Computed values

H interstitial in an amorphous Ga-Zn mixed oxide (Ga:Zn = 1:1 by moles of metal), sample of 32 electron-trapping sites, Fermi energy at the conduction band edge by DD-PBE0 (remark: a learned potential made the glass) => share of sites whose stable charge is -1 94 %, share of sites whose stable charge is +1 6 %